Computed values

HSE06 on r2SCAN geometries predicts that a Ga atom (bonded to 4 O; 2.44 Å from the defect) at an O vacancy holding one H (charge -1; as H on metal; the missing O was bonded to 2 In and 2 Ga; nearest metals In at 1.5 Å, Zn at 1.7 Å, In at 2.3 Å, Ga at 2.8 Å and Ga at 3.7 Å) in amorphous In-Ga-Zn oxide (In:Ga:Zn = 4:2:3) (remark: such values missed their lab check; a learned potential made the glass; metals trap two of the electrons, and in HSE06 such forms are almost never as stable as charge +1) has a ⁷¹Ga quadrupole coupling constant (C_Q) of 20.4 MHz.

HSE06 on r2SCAN geometries gives CdTe (cadmium telluride) (F-43m) (pure shear stress on the (111) plane in the [11-2] direction) (remark: the same calculation in r2SCAN missed its lab check; a rough estimate, from a coarse k-mesh; another distortion may set in much earlier) a theoretical shear strength estimated at the r2SCAN peak-stress strain of 2.40 GPa.

r2SCAN+rVV10 on r2SCAN geometries predicts that one excess La atom in hydrogenated a-SiCN at 39 at.% H (electron chemical potential at midgap) (remark: not checked against measurements; the glass is a bond-switching model) has a thermodynamically stable charge state of 1 e.

optB88-vdW//rev-vdW-DF2 gives MoO(OH)Cl2(ads) → MoO2Cl2(ads) + H(ads) on the Mo(111) surface (remark: this method puts whole depositions too far uphill) a ΔrE for separately adsorbed species of -0.55 eV.

r2SCAN on r2SCAN+rVV10 geometries predicts that a surface Cu atom (bonded to 9 Cu, and to Cl of the adsorbate; level with the adsorbate-free surface's top heavy atom; one of 6 alike) beside reacted Cl2 (split into 2 × Cl (on Cu)) on adsorbate-free Cu (111) facet (θ = 1.14 nm⁻²) (remark: other products may be lower) has a net Bader charge of the copper atom in the ground state of 0.13 e, a final-state partial charge on Cu from Bader analysis, including the charge of the core hole of 0.63 e and a spread of initial-state Cu 2p3/2 binding-energy shifts over like sites (maximum minus minimum) of 0.10 eV.

DD-PBE0 gives substitutional N at the O site in low-density amorphous InGaZnO4 (ρ = 4.75 g/cm³) (on a fourfold-coordinated O site with Zn (1.95, 2.00, 2.05 Å) and In (2.06 Å) neighbors in the pristine host) (remark: a learned potential made the glass; not checked against measurements, and a related check on crystals missed; one site in one model) a V_O filling energy per ½N2 (charge 0 vacant, -1 occupied, εF at the CBM, negative if energy is released) of 0.07 eV and a V_O filling energy per ½N2 (charge +2 vacant, -1 occupied, εF at the CBM, negative if energy is released) of -1.51 eV.

ωB97M-V//PBE0-D3(BJ) predicts that the gas-phase reaction AuCl(C2Me2) → AuCl + butyne (C2Me2: 2-butyne, butyne: 2-butyne) (remark: this method missed its lab check) has a BDE_298 of 188.5 kJ/mol, a Gibbs energy change on reaction at 298 K and 1 bar of 145 kJ/mol, a Gibbs energy change on reaction at 500 K and 1 bar of 114 kJ/mol and a Gibbs energy change on reaction at 700 K and 1 bar of 85 kJ/mol.

DFT-r2SCAN gives SiC (F-43m) (in shear on (111) along [1-10], other stresses relaxed) a strain along the plane normal under 21% shear of 0.2 %, a strain along the plane normal under 24.5% shear of 0.1 %, a strain along the plane normal under 28% shear of 0.1 %, a strain along the plane normal under 31.5% shear of 0.0 %, a strain along the plane normal under 35% shear of -0.2 % and a strain along the plane normal under 38.5% shear of -0.3 %.

rev-vdW-DF2 predicts that AlCl(ads) on Rh(111) (supercell area of 1.01 nm²) (remark: not checked against measurements; the surface itself rearranges) has an average adsorption energy per adsorbate at a coverage of 11.9 nm⁻² (negative if bound) of -3.08 eV.

PBE0-D3(BJ) gives the gas-phase reaction Ta(NtBu)(OMe)3 → Ta(NtBu)(OMe)2 + OMe a Ta-O internuclear distance to the outgoing ligand in the undissociated reactant of 1.895 Å, a cumulative Wiberg-Mayer bond order of the leaving ligand to the remaining fragment of 0.92, a relaxed force constant of the cleaved bond, before cleavage of 400 N/m, a net Bader charge on the leaving group in the reactant of -0.62 e and a bond snapping energy (electronic, unrelaxed fragments) of 493 kJ/mol.

B3LYP-D4/C-PCM predicts that Si(OH)2-Si bond cleavage on model Si(100) (edge of a Si10 cage, H caps, etching species: HF, solvent: water) (3 added explicit waters, c(etchant) = 1 mol/L, along the associative path) (remark: this method missed its lab check; the vibrations don't confirm a saddle) has a free energy difference at 25 °C between the two points that fix the ωB97M-V barrier (upper minus lower) of 80.1 kJ/mol.

a collision-limit estimate on ωB97M(2)//PBE0-D3(BJ) predicts that the gas-phase reaction In(MeCp)3 → In(MeCp)2 + MeCp (remark: not checked against measurements; a species has a lower, rearranged form) has a log10 of an upper bound on the high-pressure rate constant in s⁻¹ at 200 °C of -2.2, a log10 of an upper bound on the high-pressure rate constant in s⁻¹ at 300 °C of 2.0 and a log10 of an upper bound on the high-pressure rate constant in s⁻¹ at 400 °C of 4.9.